{"compound": "monoclinic HfO2", "system": "Ta incorporated on the Hf sublattice adjacent to Ca incorporated on the Hf sublattice, charge 0, spin 1/2, about C1 symmetry, nucleus: Hf with 7 O at 1.97 to 2.38 Å, 2.11 Å from the atom with the most spin", "method": "DFT-HSE06", "remark": "this charge is never the stable one", "Voronoi spin population of the atom [electrons]": -0.012, "atomic s spin population ρs (PAW sphere) [electrons]": -0.001, "d-orbital spin population in the atom's PAW sphere [electrons]": -0.012}
{"compound": "α-cristobalite SiO2(101) with 4.9 single silanols per nm²", "system": "C atom (in C4H11O2Si; bonded to 2 H, O and C; one of 2 alike) of the adsorbed product of the step O-Si(OEt)3* → O-SiH(OEt)2* + MeCH=O (earlier: Si(OEt)4 binds at O-H and loses OEt as EtOH), coverage 0.61 per nm²", "method": "HSE06 ΔSCF on r2SCAN+rVV10 geometries", "remark": "not checked against measurements; the product may have lower forms", "ΔBE C 1s vs. C bonded to 2 H, O and C in Si(OEt)4(g) [eV]": 0.38}